Computed values

Rh(CH2CHCH2)(CO)2(ads) → Rh(CH2CHCH)(CO)2(ads) + H(ads) on Rh(111) at a H precoverage of 9.9 nm⁻², lateral cell area: 1.01 nm² | harmonic transition-state theory on optB88-vdW//rev-vdW-DF2 (remark: the same calculation in rev-vdW-DF2 missed its lab check on clean surfaces' barriers; the barrier may be too high, as the path starts above the reactants' lowest state; may be too fast, as any rise to the separated fragments isn't counted) | log10 of the forward rate constant in s⁻¹ (200 °C) -1.2 | log10 of the forward rate constant in s⁻¹ (300 °C) 1.1 | log10 of the forward rate constant in s⁻¹ (400 °C) 2.6 | log10 of the reaction probability per collision from the gas (300 °C, if the layer doesn't block it) 0.0
decomposition of HCOOH* to COOH* + H* over Ir(111) in the presence of coadsorbed cyclopentadienyl (Cp) at 1.9 nm⁻², lateral cell area: 1.61 nm² | harmonic transition-state theory on r2SCAN+rVV10//rev-vdW-DF2 (remark: the same calculation in rev-vdW-DF2 missed its lab check on clean surfaces' barriers; the layer has a lower arrangement that the search missed) | log10 of the forward rate constant in s⁻¹ (200 °C) 8.2 | log10 of the forward rate constant in s⁻¹ (300 °C) 9.0 | log10 of the forward rate constant in s⁻¹ (400 °C) 9.5 | log10 of the backward rate constant in s⁻¹ (300 °C, per site at unit coverages) 0.2
the reaction Mo((CH3)3CNH)((CH3)3CN)N* → Mo((CH3)3CN)N* + (CH3)3CNH* on Mo/N-terminated β-Mo2N(001) | harmonic transition-state theory on r2SCAN+rVV10//rev-vdW-DF2 (remark: the same calculation in rev-vdW-DF2 missed its lab check on barriers) | log10 of the forward rate constant in s⁻¹ (200 °C) 1.6 | log10 of the forward rate constant in s⁻¹ (300 °C) 3.6 | log10 of the forward rate constant in s⁻¹ (400 °C) 5.0
N2O(ads) → N2(ads) + O(ads) on Ru(0001) at an O precoverage of 9.8 nm⁻², lateral cell area: 1.02 nm² | harmonic transition-state theory on optB88-vdW//rev-vdW-DF2 (remark: the same calculation in rev-vdW-DF2 missed its lab check on clean surfaces' barriers; the barrier may be too high, as the path starts above the reactants' lowest state) | log10 of the forward rate constant in s⁻¹ (200 °C) 8.7 | log10 of the forward rate constant in s⁻¹ (300 °C) 9.3 | log10 of the forward rate constant in s⁻¹ (400 °C) 9.7 | log10 of the backward rate constant in s⁻¹ (300 °C, per site at unit coverages) -10.7 | log10 of the reaction probability per collision from the gas (300 °C, if the layer doesn't block it) -0.4
formation of HCO* and OH* from HCOOH* on molybdenum (321) precovered with CH2CHCH2 at an areal density of 2.7 × 10¹⁴ cm⁻², lateral cell area: 1.11 nm² | harmonic transition-state theory on rev-vdW-DF2 (remark: this method missed its lab check on clean surfaces' barriers) | log10 of the forward rate constant in s⁻¹ (200 °C) 10.1 | log10 of the forward rate constant in s⁻¹ (300 °C) 10.6 | log10 of the forward rate constant in s⁻¹ (400 °C) 10.9 | log10 of the backward rate constant in s⁻¹ (300 °C, per site at unit coverages) -3.0
AlClF(a) → AlF(a) + Cl(a) on RuAl(110)-Al/Ru | harmonic transition-state theory on optB88-vdW//rev-vdW-DF2 (remark: the same calculation in rev-vdW-DF2 missed its lab check on barriers) | log10 of the forward rate constant in s⁻¹ (200 °C) 10.6 | log10 of the forward rate constant in s⁻¹ (300 °C) 10.9 | log10 of the forward rate constant in s⁻¹ (400 °C) 11.1 | log10 of the backward rate constant in s⁻¹ (300 °C, per site at unit coverages) 10.5
the reaction Al(acac)Cl2* → Al(acac)Cl* + Cl* on Al-terminated NiAl(100), acac: acetylacetonate | harmonic transition-state theory on optB88-vdW//rev-vdW-DF2 (remark: the same calculation in rev-vdW-DF2 missed its lab check on barriers; an adsorbate has partly split) | log10 of the forward rate constant in s⁻¹ (200 °C) 11.8 | log10 of the forward rate constant in s⁻¹ (300 °C) 11.9 | log10 of the forward rate constant in s⁻¹ (400 °C) 12.0
reaction Hf(MeCp)(CH3)* → Hf(MeCp)* + CH3* on Si-terminated HfSi(210) (axes b < c < a) | harmonic transition-state theory on optB88-vdW//rev-vdW-DF2 (remark: the same calculation in rev-vdW-DF2 missed its lab check on barriers) | log10 of the forward rate constant in s⁻¹ (200 °C) -1.5 | log10 of the forward rate constant in s⁻¹ (300 °C) 1.1 | log10 of the forward rate constant in s⁻¹ (400 °C) 2.9 | log10 of the backward rate constant in s⁻¹ (300 °C, per site at unit coverages) 10.1
dissociation of adsorbed AlH2Cl into AlH2* and Cl* on Al-terminated Ni2Al3(10-11) | harmonic transition-state theory on optB88-vdW//rev-vdW-DF2 (remark: the same calculation in rev-vdW-DF2 missed its lab check on barriers) | log10 of the forward rate constant in s⁻¹ (200 °C) 9.8 | log10 of the forward rate constant in s⁻¹ (300 °C) 10.3 | log10 of the forward rate constant in s⁻¹ (400 °C) 10.6 | log10 of the backward rate constant in s⁻¹ (300 °C, per site at unit coverages) 9.9 | log10 of the reaction probability per collision from the gas (300 °C) 0.0
reaction Ni(CH2CHCH2)(Cp)* → Ni(CH2CCH2)(Cp)* + H* on Ni-terminated δ-Ni2Si(100) (axes b < a < c) | harmonic transition-state theory on r2SCAN+rVV10//rev-vdW-DF2 (remark: the same calculation in rev-vdW-DF2 missed its lab check on barriers; an adsorbate's ring lies on the surface, and has nearly left its metal; the barrier may be too low, as DFT didn't follow the whole path; DFT didn't follow the whole path) | log10 of the forward rate constant in s⁻¹ (200 °C) -1.2 | log10 of the forward rate constant in s⁻¹ (300 °C) 1.3 | log10 of the forward rate constant in s⁻¹ (400 °C) 3.1 | log10 of the backward rate constant in s⁻¹ (300 °C, per site at unit coverages) 3.5
dissociation of adsorbed Si(CH3)2(N(C(CH3)(NCH3))(CH3)) into adsorbed Me-amd and adsorbed Si(CH3)2 on Co(0001), Me-amd: N,N'-dimethylacetamidinate | harmonic transition-state theory on rev-vdW-DF2 (remark: this method missed its lab check on barriers) | log10 of the forward rate constant in s⁻¹ (200 °C) 10.1 | log10 of the forward rate constant in s⁻¹ (300 °C) 10.6 | log10 of the forward rate constant in s⁻¹ (400 °C) 10.9 | log10 of the backward rate constant in s⁻¹ (300 °C, per site at unit coverages) 8.9
the reaction dmap* → CH3CHCH2N(CH3)CH3* + O* on Ni/Si-terminated NiSi(010) (axes b < a < c), dmap: 1-dimethylamino-2-propoxide | harmonic transition-state theory on optB88-vdW//rev-vdW-DF2 (remark: the same calculation in rev-vdW-DF2 missed its lab check on barriers) | log10 of the forward rate constant in s⁻¹ (200 °C) 0.7 | log10 of the forward rate constant in s⁻¹ (300 °C) 3.0 | log10 of the forward rate constant in s⁻¹ (400 °C) 4.6 | log10 of the backward rate constant in s⁻¹ (300 °C, per site at unit coverages) -7.9